formula  symmetry  method  result
Na$_{3}$PaPu$_{3}$Se$_{8}$  #166  r2SCAN+rVV10  Se 4p orbital occupancy per atom 4.6; selenium 4p band centre (filled states only, valence band top at zero) -3.09 eV
Cs$_{2}$ZrTe$_{3}$O$_{12}$  #166  r2SCAN  Cs 5p orbital occupancy per atom 6.0; cesium 5p band centre (filled states only, valence band top at zero) -5.71 eV; Zr 4d orbital occupancy per atom 1.8; zirconium 4d band centre (filled states only, valence band top at zero) -3.03 eV; Te 5s orbital occupancy per atom 0.7; tellurium 5s band centre (filled states only, valence band top at zero) -9.65 eV
Cu2VO3(AsO4)  Cm  r2SCAN+U  As 4p orbital occupancy per atom 1.1; arsenic 4p band centre (filled states only, valence band top at zero) -4.88 eV; O 2p orbital occupancy per atom 5.0; oxygen 2p band centre (filled states only, valence band top at zero) -2.58 eV
CsLaCo$_{2}$Br$_{8}$  #148  r2SCAN+U+rVV10  Cs 5p orbital occupancy per atom 6.0; cesium 5p band centre (filled states only, valence band top at zero) -6.80 eV; La 5d orbital occupancy per atom 1.6; La 4f orbital occupancy per atom 0.2; lanthanum 4f band centre (filled states only, valence band top at zero) -1.59 eV; Co 3d orbital occupancy per atom 7.3
YRhPtZn  #216  r2SCAN  Zn 3d orbital occupancy per atom 10; zinc 3d band centre (filled states only, Fermi level at zero) -7.33 eV
W$_{2}$Ni$_{21}$B$_{6}$  #225  r2SCAN  W 5d orbital occupancy per atom 4.9; tungsten 5d band centre (filled states only, Fermi level at zero) -3.62 eV; Ni 3d orbital occupancy per atom 8.8; nickel 3d band centre (filled states only, Fermi level at zero) -2.38 eV; B 2p orbital occupancy per atom 2.8; boron 2p band centre (filled states only, Fermi level at zero) -4.97 eV
alpha-cesium chloride  #221  r2SCAN+rVV10  Cs 5p orbital occupancy per atom 6.0; cesium 5p band centre (filled states only, valence band top at zero) -6.20 eV; Cl 3p orbital occupancy per atom 5.8; chlorine 3p band centre (filled states only, valence band top at zero) -0.48 eV
SrNiF$_{4}$  #63  r2SCAN+U  Ni 3d orbital occupancy per atom 8.1; nickel 3d band centre (filled states only, valence band top at zero) -1.40 eV; F 2p orbital occupancy per atom 5.8; fluorine 2p band centre (filled states only, valence band top at zero) -2.83 eV
Rb$_{2}$K$_{3}$BaBr$_{6}$  #12  r2SCAN+rVV10  Br 4p orbital occupancy per atom 5.8; bromine 4p band centre (filled states only, Fermi level at zero) -6.02 eV
nickel digermanide (NiGe$_{2}$)  #225  r2SCAN  Ni 3d orbital occupancy per atom 8.9; nickel 3d band centre (filled states only, Fermi level at zero) -2.71 eV; Ge 4s orbital occupancy per atom 1.5; germanium 4s band centre (filled states only, Fermi level at zero) -8.99 eV; Ge 4p orbital occupancy per atom 2.7; germanium 4p band centre (filled states only, Fermi level at zero) -4.45 eV
Ta$_{4}$GeC$_{2}$As  #187  r2SCAN  Ta 5d orbital occupancy per atom 3.9; tantalum 5d band centre (filled states only, Fermi level at zero) -3.97 eV; Ge 4s orbital occupancy per atom 1.3; germanium 4s band centre (filled states only, Fermi level at zero) -9.27 eV; Ge 4p orbital occupancy per atom 2.9; germanium 4p band centre (filled states only, Fermi level at zero) -3.38 eV
La2Nb3Si4  P21/c  r2SCAN  Si 3p orbital occupancy per atom 2.8; silicon 3p band centre (filled states only, Fermi level at zero) -2.75 eV